triclinic YSc$_{2}$Ge$_{6}$SbTe$_{12}$ in P$\bar{1}$, #2
functional: r2SCAN
theoretical density: 5.61 g/cm3
decomposition energy ΔE$_{d}$ (compound minus competing phases): 63 meV per atom
atomization energy per atom: 3.48 eV atom⁻¹

trigonal Sc$_{14}$Sn$_{4}$B$_{18}$N$_{3}$ in P$\bar{3}$m1, #164
functional: PBEsol
theoretical density: 4.75 g/cm3
decomposition energy ΔE$_{d}$ (compound minus competing phases): 28 meV per atom
total DOS at the Fermi energy: 0.30 per eV per atom